Calculated properties

According to hybrid DFT (HSE06), Mg<sub>Hf</sub>-V<sub>O</sub> in polar orthorhombic HfO<sub>2</sub> (Pca2<sub>1</sub>) (charge +1, spin 1/2, on the O site with 3 Hf at a mean 2.10 Å, about C1 symmetry, nucleus: O with 2 Hf at 2.14 to 2.24 Å and 1 Mg at 2.24 Å, with the most spin) (remark: this charge is never the stable one; the electron may be partly the host's own) has a principal ¹⁷O hyperfine value (smallest in size) of 76.4 MHz, a principal ¹⁷O hyperfine value (middle in size) of 77.8 MHz, a principal ¹⁷O hyperfine value (largest in size) of -297 MHz and a core-polarization part of the isotropic ¹⁷O hyperfine coupling of 106 MHz.